Formula; System; Method; Remark; Surface excess stress parallel to the cell edge of length 4.77 Å (positive values indicate tension) [N/m]; Surface stress perpendicular to the 4.77 Å cell edge (tensile positive) [N/m]; Magnitude of the surface shear stress along the 4.77 Å cell edge [N/m]
freestanding GeO2 thin film with (100) surfaces and 12 cation layers derived from the orthorhombic α-PbO2-type structure (Pbcn); indices based on a 4.3 × 5.3 × 4.8 Å unit cell, bare surfaces; r2SCAN+rVV10; not checked against measurements; -4.53; -1.93; 0.00